Crystal  System  Functional  Remark  Result
H-terminated Si(001)-(2×1) under +3.0% in-plane strain  reaction H(g) + H* → H2(g) (abstraction by a radical) at a surface Si atom, surface cell area 2.51 nm²  RPBE//r2SCAN+rVV10  not checked against measurements  energy of the separated products relative to the separated reactants -1.24 eV; ΔE_rxn from the separated reactants to the adsorbed products, prior to desorption -1.24 eV; E_des (product) 0.00 eV
the reaction CF3CO* → CF3* + CO* on Rh(111) precovered with 4.0 I per nm²  1.01 nm² cell  rev-vdW-DF2  not checked against measurements  reaction energy at infinite separation of the adsorbed species -0.91 eV
CH₃C(CH₂)OH(a) → CH₃C(CH)OH(a) + H(a) on the Ru(101̄1) facet  -  RPBE//rev-vdW-DF2  not checked against measurements  reaction energy at infinite separation of the adsorbed species -0.38 eV
amorphous Si₃N₄ with 4.3×10¹⁴ cm⁻² NH₂ and 4.3×10¹⁴ cm⁻² NH  reaction N-[C3H7Cl2Si]* + MoO2Cl2 → N-MoOCl2(O[C3H7Cl2Si])* at a full inhibitor layer of trichloro(propyl)silane (bound by Si(nPr)Cl3 + H* → SiC3H7Cl2* + HCl; 2.6 per nm²), 1.16 nm² surface unit cell  rev-vdW-DF2//r2SCAN+rVV10  not checked against measurements; its edge-sharing tetrahedra may be unusually reactive; one patch of a glass that a learned potential made; the slab has a lower form  reaction energy to the adsorbed products, relative to the separated reactants -0.06 eV